Simulation summary

Task: estimate the optB88-vdW result for Sn2S3Se (P3m1).
Answer: atomic volume 24.6 Å³ per atom

Q: What does PBE+D3(BJ) give for an atomically thin sheet of BiSbSeTe2 (bilayer, parallel stacking, Te over Se)?
A: The a-axis length is 4.227 angstrom, the average distance from each atom to its closest neighbor is 3.013 angstrom, the vertical distance between the top and bottom atoms is 17.07 angstrom and the vertical separation of the two layer centers is 9.912 angstrom.